First-principles data

The (112̄0) face of InCu₂Sb (indium copper antimonide) (P6̄m2) (film thickness 6.3 Å) was studied in r2SCAN+rVV10, where its surface energy γ equals 1.08 J m-2. Within PET-MAD-S 1.6 (machine-learned potential), the (010) face of TiW₄ intermetallic (Fmmm) (film thickness 6.7 Å) is found to have a surface energy γ of 3.27 J m-2. Within DFT-PBE, the (001) face of CdAs (cadmium arsenide) (Pbca) (film thickness 8.2 Å) is found to have a surface energy γ of 0.33 J m-2. The (101̄0) face of CV₂ (P3̄m1) (film thickness 7.5 Å) was studied in DFT-PBEsol, where its surface energy γ equals 3.58 J m-2. The (112̄0) face of SnGe₄C (P3m1) (film thickness 3.9 Å) was studied in PW91 (remark: doubtful: it includes the strain energy of another functional's geometry), where its surface energy γ equals 0.29 J m-2. Within PET-OMat-S (machine-learned potential), the (100) surface of ZrVSi2 (Pmn21) (5.5 Å film) is found to have a surface energy γ of 1.75 J m-2. The (110) face of MnCoNi₂ intermetallic (Pmmm) (film thickness 7.9 Å) was studied in SevenNet-0 (machine-learned potential) (remark: not the ground state), where its surface energy γ equals 1.38 J m-2. The (001) face of hafnium germanate (HfGeO₄) (P2/c) (film thickness 7.4 Å) was studied in DFT-PBEsol, where its surface energy γ equals 1.19 J m-2. The (010) surface of TaMo (Cmmm) (9.3 Å film) was studied in DFT-PBE, where its surface energy γ equals 2.51 J m-2. Within PET-MAD-S 1.6 (machine-learned potential), the (100) surface of TiMoSi2 (Pmn21) (7.9 Å film) is found to have a surface energy γ of 1.91 J m-2. The (110) face of TiWRh₂ intermetallic (P4/mmm) (film thickness 3.9 Å) was studied in DFT-PBE, where its surface energy γ equals 2.30 J m-2. The (110) face of chalcopyrite BeSiAs₂ (I4̄2d) (film thickness 7.5 Å) was studied in DFT-PBEsol, where its surface energy γ equals 1.00 J m-2. The (010) face of Cd₃ZnSe₂Te₂ (Cm) (film thickness 6.6 Å) was studied in rSCAN (remark: doubtful: it includes the strain energy of another functional's geometry), where its surface energy γ equals 0.30 J m-2. The (100) face of Ta₅Nb intermetallic (P2/m) (film thickness 8.5 Å) was studied in DFT-PBEsol, where its surface energy γ equals 2.94 J m-2. Within PET-MAD-S 1.6 (machine-learned potential), the (10-10) surface of TiMoN2 (P-3m1) (7.4 Å film) is found to have a surface energy γ of 2.14 J m-2. Within DFT-PBEsol, the (100) face of beta-ThNi₂P₂ (film thickness 4.1 Å) is found to have a surface energy γ of 1.36 J m-2. The (11-20) surface of δ-WN (P-6m2) (8.6 Å film) was studied in DFT-PBEsol (remark: doubtful: it includes the strain energy of another functional's geometry), where its surface energy γ equals 2.08 J m-2. The (110) face of Sc₄InN₅ (scandium indium nitride) (I4/mmm) (film thickness 4.6 Å) was studied in PET-OMat-S+D3(BJ) (machine-learned potential), where its surface energy γ equals 1.47 J m-2. Within DFT-PBE, the (11-20) surface of Mo2C (P-3m1) (6.1 Å film) is found to have a surface energy γ of 3.01 J m-2. Within WC, the (110) face of niobium metal (Nb) (Im3̄m) (film thickness 14.0 Å) (remark: doubtful: it includes the strain energy of another functional's geometry) is found to have a surface energy γ of 2.36 J m-2. Experimentally, Nb (Im-3m) has a mean surface energy of 2.1 J/m² (high temperature, printed temperature unit doubtful). Within DFT (LDA), the (112̄0) face of sodium yttrium fluoride (NaYF₄) (R3̄m) (film thickness 3.8 Å) is found to have a surface energy γ of 0.54 J m-2. The (010) face of MnP-type nickel germanide (film thickness 3.4 Å) was studied in PET-OMat-S (machine-learned potential), where its surface energy γ equals 1.09 J m-2. The (112̄0) face of FeNi intermetallic (P6̄m2) (film thickness 7.6 Å) was studied in vdW-DF-C09 (remark: doubtful: it includes the strain energy of another functional's geometry), where its surface energy γ equals 3.08 J m-2. The (0001) face of α-quartz germania (film thickness 13.3 Å) was studied in DFT-PBEsol, where its surface energy γ equals 0.66 J m-2. The (100) surface of InBAlAs3 (Imm2) (7.6 Å film) was studied in DFT (LDA) (remark: doubtful: it includes the strain energy of another functional's geometry), where its surface energy γ equals 0.71 J m-2. The (112̄0) face of CdHgTe₂ (cadmium mercury telluride) (P3m1) (film thickness 4.6 Å) was studied in PBEsol+D3(BJ) (remark: doubtful: it includes the strain energy of another functional's geometry), where its surface energy γ equals 0.36 J m-2. Within DFT-PBE, the (001) face of dicalcium stannide (Ca₂Sn) (Pnma) (film thickness 19.2 Å) is found to have a surface energy γ of 0.95 J m-2. Within PET-OMat-S (machine-learned potential), the (112̄0) face of Hf₄C₃N (R3̄m) (film thickness 8.1 Å) is found to have a surface energy γ of 3.25 J m-2. The (001) face of TiRuGe (titanium ruthenium germanide) (P4/nmm) (film thickness 18.2 Å) was studied in DFT-PBE (remark: doubtful: it includes the strain energy of another functional's geometry), where its surface energy γ equals 0.89 J m-2. Within DFT-PBEsol, the (101̄0) face of Au₂CuSn₃ intermetallic (P3̄m1) (film thickness 3.7 Å) is found to have a surface energy γ of 0.67 J m-2. The (110) face of purple plague (AuAl₂) (Fm3̄m) (film thickness 4.3 Å) was studied in SevenNet-l3i5 (machine-learned potential), where its surface energy γ equals 1.06 J m-2. The (112̄0) face of Ag₂Al₅ intermetallic (R3̄m) (film thickness 5.7 Å) was studied in DFT-r2SCAN (remark: doubtful: it includes the strain energy of another functional's geometry), where its surface energy γ equals 0.94 J m-2.